Calculated properties

1. RuPtO4 (Cmmm, orthorhombic), (001)-plane biaxial strain: +1.2%: r2SCAN lowest zone-center optical phonon frequency (negative if imaginary) 128.0 cm⁻¹
2. VSn (I4/mmm, tetragonal): r2SCAN e-ph resistivity at 300 K (I ∥ ab) 40.35 micro-ohm cm, c-axis electron-phonon resistivity at 300 K 292.4 micro-ohm cm, electron-phonon coupling constant λ 0.567, mean free path of electrons at 300 K 2.826 nm
3. ZrTiCo2Cu2In2 (P-4m2, tetragonal): MACE-MPA-0 (machine-learned potential) G_H 40.74 GPa, Hill Young's modulus E_H 111.3 GPa, single-crystal elastic constant C11 209.4 GPa, single-crystal elastic constant C12 84.45 GPa, single-crystal elastic constant C13 123.8 GPa, single-crystal elastic constant C33 165.4 GPa
4. ZrRuAg2 (P4/mmm, tetragonal): vdW-DF-cx calculated band gap 0.00 eV
5. CsMgAs (P4/nmm): HSE06 calculated min. direct gap 1.928 eV
6. ScRuNiIn (F-43m, cubic): GAM compression modulus 123 GPa
7. Lu3ScTi2Co6 (Cm): PBEsol N(E) within ~0.4 eV of E_F 0.702 states/eV per atom, spin polarization P close to the Fermi level 5.05 %, maximum local spin moment 0.521 μB, mixing energy relative to Sc2TiCo3 and Lu2TiCo3 in the Cmmm structure 5.345 meV/atom
8. Mo3Au2 (I4/mmm, tetragonal), fixed Ta3Au2 cell: HSE06 N(E) within ~0.2 eV of E_F 0.452 states/eV per atom
9. WCoCuAl (P4mm, tetragonal): HSE06 calculated band gap 0.00 eV
10. La3AuCu2 (P4/mmm, tetragonal): PET-OMAD-S (machine-learned potential) compression modulus 65 GPa
11. TiPtRhZn (I-4m2): mBEEF N(E) within ~0.2 eV of E_F 0.325 states/eV per atom, average band velocity magnitude at E_F 6.219 10⁵ m/s
12. MnCdZnO3 (P-3m1, trigonal): HSE06 (remark: not the ground state; doubtful) calculated band gap 0.79 eV
13. Mn5Si (Cmmm, orthorhombic), external pressure of 8 GPa: PET-OMat-S (machine-learned potential) (remark: without LO-TO splitting) top zone-centre optical mode 398 cm⁻¹
14. Ru3Zn (I4/mmm, tetragonal): HISS+SOC N(E) within ~0.2 eV of E_F 0.767 states/eV per atom, average band velocity magnitude at E_F 5.425 10⁵ m/s
15. In2Ga3N2As3 (Imm2, orthorhombic): r2SCAN calculated density 5.891 g/cm³, average nearest-neighbor distance 2.247 angstrom, unit-cell edge length a 3.753 angstrom, unit-cell parameter b 3.874 angstrom, unit-cell parameter c 26.82 angstrom, average of the 4 shortest interatomic distances from the N site 2.170 angstrom
16. WC-type zirconium monosulfide, +2% equibiaxial strain in (10-10), other strain components zero: PBEsol lowest zone-center optical phonon frequency (negative if imaginary) 285.5 cm⁻¹
17. Zr3Ti6CN2 (C2/m, monoclinic): PBEsol formation energy per atom -0.89 eV per atom
18. ScAlTa2O8 (P2/m, monoclinic): r2SCAN cell volume per atom 11.1 Å^3/atom
19. NbSe (P63/mmc), on the lattice of NbS: HISS (remark: without LO-TO splitting) top zone-centre optical mode 313 cm⁻¹
20. BaAgSeF (P4/nmm, tetragonal), +2% strain applied along the [100] axis: PBEsol (remark: without LO-TO splitting) top zone-centre optical mode 259 cm⁻¹
21. KTlSr2Br6 (R3, rhombohedral): PET-MAD-S 1.6 (machine-learned potential) G_H 5.98 GPa, Hill Young's modulus E_H 16.23 GPa, single-crystal elastic constant C11 29.45 GPa, single-crystal elastic constant C12 18.18 GPa, single-crystal elastic constant C13 15.39 GPa, single-crystal elastic constant C33 19.56 GPa
22. Zr2WSi6 (C222, orthorhombic): rVV10 calculated band gap 0.00 eV
23. PdCu7 (Fm-3m, cubic): r²SCAN+rVV10 N(E) within ~0.2 eV of E_F 0.277 states/eV per atom
24. HfAs2O6F2 (P-3m1, trigonal): HSE06+D3 calculated band gap 5.91 eV